Computed values

Crystal, Space group, System, Functional, Result
Ba₃AlO₄F, I4/mcm, -, HSE06 hybrid DFT, minimum optical phonon frequency ω_min at the Γ point (imaginary modes negative) 25.00 cm^-1
Ra₂SrCaBr₈, C2/m, -, DFT (PBEsol), minimum optical phonon frequency ω_min at the Γ point (imaginary modes negative) 27.22 cm^-1; mean high-frequency relative permittivity 3.462; n_∞ (orientational average) 1.861
C54 titanium digermanide, Fddd, -0.5% biaxial strain in the (001) plane, DFT-LDA, minimum optical phonon frequency ω_min at the Γ point (imaginary modes negative) 95.37 cm^-1
Ca₄As₂BrI, R-3m, +3% shear strain between [11-20] and [1-100], r2SCAN meta-GGA, minimum optical phonon frequency ω_min at the Γ point (imaginary modes negative) 41.00 cm^-1; mean high-frequency relative permittivity 5.458; n_∞ (orientational average) 2.336
Cd₅Se₃Te₂, R3m, "+1.5% uniaxial strain along [0001], other dimensions held", bond-order (force field), minimum optical phonon frequency ω_min at the Γ point (imaginary modes negative) 29.99 cm^-1
Sr2NiI6, C2/m, -, rVV10, minimum optical phonon frequency ω_min at the Γ point (imaginary modes negative) -32.90 cm^-1
Li₄AgAu₃O₄, C2/m, -, HSE06 hybrid DFT, minimum optical phonon frequency ω_min at the Γ point (imaginary modes negative) 36.22 cm^-1
Ca₃PdAg₂, P4/mmm, -, DFT (PBEsol), minimum optical phonon frequency ω_min at the Γ point (imaginary modes negative) 60.62 cm^-1; phonon-limited in-plane resistivity ρ_ab at 300 K 11.65 μΩ-cm; phonon-limited resistivity along the c axis at 300 K 12.85 μΩ-cm; EPC constant λ 0.294; mean free path l_e of conduction electrons at 300 K 11.35 nm
Ba₂Ag₂SeTeF₂, P4mm, -1.5% biaxial strain in the (100) plane, HSE06 hybrid DFT, minimum optical phonon frequency ω_min at the Γ point (imaginary modes negative) 47.85 cm^-1
BaMg2N2, P-3m1, at 12 GPa, r2SCAN meta-GGA, "minimum optical phonon frequency ω_min at the Γ point (imaginary modes negative) 88.61 cm^-1; average lattice thermal conductivity at 300 K 11.59 W/mK; phonon thermal conductivity κ_ph in the plane normal to c at 300 K 13.73 W/mK; κ_L along the c axis at 300 K 7.304 W/mK; mean phonon thermal conductivity κ_ph at 300 K, excluding phonon-isotope scattering 11.88 W/mK"
BiCuSeO, P4/nmm, at 3 GPa, r2SCAN meta-GGA, minimum optical phonon frequency ω_min at the Γ point (imaginary modes negative) 52.25 cm^-1
Ga₈TeSe₇, P3m1, -1.5% uniaxial strain along [11-20], r2SCAN+D3(BJ), minimum optical phonon frequency ω_min at the Γ point (imaginary modes negative) 11.71 cm^-1
HgZn₄Te₅, R3m, -1.5% uniaxial strain along [1-100], HSE06 hybrid DFT, minimum optical phonon frequency ω_min at the Γ point (imaginary modes negative) 22.88 cm^-1
In2GaP3, R3, -, DFT (PBEsol), minimum optical phonon frequency ω_min at the Γ point (imaginary modes negative) 55.48 cm^-1
CsLi₂Sb, Amm2, -, SevenNet-0 (machine-learned potential), minimum optical phonon frequency ω_min at the Γ point (imaginary modes negative) 24.46 cm^-1
TlP (thallium phosphide), I4/m, at 1 GPa, r2SCAN meta-GGA, minimum optical phonon frequency ω_min at the Γ point (imaginary modes negative) 26.90 cm^-1